Formula	Case	Theory	Remark	Absolute energy difference between the two domains [eV]
Al_Hf + V_O complex at the (010)-plane 180° domain wall in Pca2₁ orthorhombic HfO2	with tetragonal displacements continuing across the wall and no slip of the polar layers, defect associate of charge +1 occupying (0, 0, 0) and (0.25, -0.25, 0.25) in reduced coordinates of the nonpolar parent, 3-fold coordinated oxygen site, 53 Å² of wall per associate	PBEsol on r²SCAN+rVV10 geometries	not checked against measurements; the defect partly reverses its neighbours; uncorrected for its images' field, which can attract the wall	0.678